{"compound": "Pm-3m HfIr3(110) on P21/c Ca3WO6(010)", "method": "r2SCAN+rVV10", "shortest distance across [Å]": 1.96, "interface dipole [eV]": 0.369}
{"compound": "Pt (110) on ScAlN2 (110) [wurtzite (10-10)]", "method": "r2SCAN+rVV10", "shortest distance across [Å]": 2.08, "interface dipole [eV]": 1.82}
{"compound": "NdTe (100) on AlAs (100)", "method": "r2SCAN+rVV10", "shortest distance across [Å]": 2.90, "interface dipole [eV]": -1.11}
{"compound": "Cd (0001) on Lu2O3 (110)", "method": "r2SCAN+rVV10", "shortest distance across [Å]": 2.36, "interface dipole [eV]": 1.31}